DFT results

- CaNiSi2O6 (C2/c): r2SCAN+U magnetic moment per atom 0.00 Bohr magnetons per atom
- SrSi2O5 (Cmce): r²SCAN magnetic moment per atom 0.00 Bohr magnetons per atom
- N2 Sc1 Ti1 (P4/mmm): r²SCAN magnetic moment per atom 0.00 Bohr magnetons per atom
- Ag16 Au1 S8 Se16 Sn7 (Pm): r2SCAN+rVV10 magnetic moment per atom 0.00 Bohr magnetons per atom
- Ga7Re(BF4)8 (P1): r²SCAN (remark: the magnetic order is undecided) magnetic moment per atom 0.12 Bohr magnetons per atom
- Au2 Y3 (P4/mbm): PBEsol magnetic moment per atom 0.00 Bohr magnetons per atom
- Ir2 Nd5 O12 (C2/m): r²SCAN (remark: 4f moments left out) magnetic moment per atom 0.00 Bohr magnetons per atom
- α-tetraselenium tetranitride: r2SCAN+rVV10 magnetic moment per atom 0.00 Bohr magnetons per atom
- Mg7Al8SnO8N8 (P1): HSE06 magnetic moment per atom 0.00 Bohr magnetons per atom
- MnPt5 (Cmmm): r²SCAN (remark: the magnetic order is undecided) magnetic moment per atom 0.00 Bohr magnetons per atom
- Cu2 Se3 Si1 Te1 Zn1 (Cm): r²SCAN magnetic moment per atom 0.00 Bohr magnetons per atom
- Sc5GeTe4 (I4/m): PBEsol magnetic moment per atom 0.00 Bohr magnetons per atom
- potassium thioantimonate (Cmc21): r²SCAN magnetic moment per atom 0.00 Bohr magnetons per atom
- Ge15 S48 Si16 Zn1 (P1): r2SCAN+D4 magnetic moment per atom 0.00 Bohr magnetons per atom
- Cu5 Ge1 Pt2 (Pbam): r²SCAN magnetic moment per atom 0.00 Bohr magnetons per atom
- C5H9ON (P21/c): r2SCAN+rVV10 magnetic moment per atom 0.00 Bohr magnetons per atom
- RhSb16Si16Te47 (P1): r2SCAN+rVV10 magnetic moment per atom 0.00 Bohr magnetons per atom
- N16PoS15F48 (Cm): HSE06+D3 magnetic moment per atom 0.00 Bohr magnetons per atom
- Bi1 Fe1 S5 Sr2 (Pnma): r2SCAN+rVV10 magnetic moment per atom 0.00 Bohr magnetons per atom
- ordered ZnSe0.5S0.5 (I-42d): r²SCAN magnetic moment per atom 0.00 Bohr magnetons per atom
- Sr3CaMn3TiO12 (Pma2): HSE06 magnetic moment per atom 0.00 Bohr magnetons per atom
- Cs8Cd8MnIn7F48 (P-1): r²SCAN (remark: the magnetic order is undecided) magnetic moment per atom 0.06 Bohr magnetons per atom
- Bi3 Ge6 O18 Zr1 (P3): r²SCAN magnetic moment per atom 0.00 Bohr magnetons per atom
- yttrium carbodiimide (R-3c): HSE06 magnetic moment per atom 0.00 Bohr magnetons per atom
- Er1 Se3 Tl3 (P21/m): r²SCAN (remark: 4f moments left out) magnetic moment per atom 0.00 Bohr magnetons per atom
- Ni13Pt2 (P-1): r²SCAN magnetic moment per atom 0.70 Bohr magnetons per atom
- Ag2 Cu1 O4 P1 (P1): HSE06 magnetic moment per atom 0.00 Bohr magnetons per atom
- Au1 Li8 (I4/mmm): r²SCAN magnetic moment per atom 0.00 Bohr magnetons per atom
- Ge2 O6 Si1 (Ibam): r²SCAN magnetic moment per atom 0.00 Bohr magnetons per atom
- Co3 Pd2 (I4/mmm): r²SCAN magnetic moment per atom 1.30 Bohr magnetons per atom
- U2O5 (C2/c): r²SCAN magnetic moment per atom 0.00 Bohr magnetons per atom
- ordered In0.5Ga1.5O3 (P-1): r²SCAN magnetic moment per atom 0.00 Bohr magnetons per atom